First-principles data

compound	theory	remark	result
amorphous germanium-antimony-tellurium (38 at.% Ge, 9 at.% Sb and 53 at.% Te)	r2SCAN with HSE06's shift	a learned potential made the glass; this method failed a lab check: Tauc gap, between like materials	calculated Tauc gap energy E_T 0.406 eV
a-Ta16.6La12.4Hf3.6O67.4	r2SCAN+rVV10	a learned potential made the glass	material density 7.373 g/cm^3; modulus of elasticity 83.0 GPa; average cation coordination number 6.42; average bond length 2.219 Å; energy of formation ΔE_f -3.41 eV atom⁻¹
amorphous Sb5Se95	r2SCAN with HSE06's shift	a learned potential made the glass; this method failed a lab check: Tauc gap, between like materials	calculated Tauc gap energy E_T 1.45 eV
amorphous Sn51Zn24Hf14In11 oxide	r2SCAN with HSE06's shift	a learned potential made the glass	refractive index at 633 nm 2.061
amorphous germanium-arsenic-tellurium-selenium (23 at.% Ge, 29 at.% As, 9 at.% Te and 39 at.% Se)	r2SCAN with HSE06's shift	a learned potential made the glass	refractive index at 1550 nm 3.083
amorphous arsenic-antimony-tellurium-selenium (25 at.% As, 36 at.% Sb, 14 at.% Te and 25 at.% Se)	r2SCAN+rVV10	a learned potential made the glass	material density 5.472 g/cm^3; modulus of elasticity 23.0 GPa; mean coordination 2.73; average bond length 2.689 Å; energy of formation ΔE_f -0.0181 eV atom⁻¹
tungsten-iron-boron metallic glass (58 at.% W, 15 at.% Fe and 27 at.% B)	r2SCAN meta-GGA	a learned potential made the glass	material density 15.41 g/cm^3; mean coordination 11.8; average bond length 2.627 Å; energy of formation ΔE_f 0.120 eV atom⁻¹
tungsten-tantalum-boron metallic glass (55 at.% W, 5 at.% Ta and 40 at.% B)	r2SCAN meta-GGA	a learned potential made the glass	material density 15.50 g/cm^3; mean coordination 11.3; average bond length 2.584 Å; energy of formation ΔE_f 0.00188 eV atom⁻¹